DFT results

Within LDA (VWN), a two-dimensional crystal of TiS₂ (P-3m1) (5-layer slab) is found to have a mean density of states in a window of roughly ±0.2 eV centred on E_F of 0.199 states/eV per atom.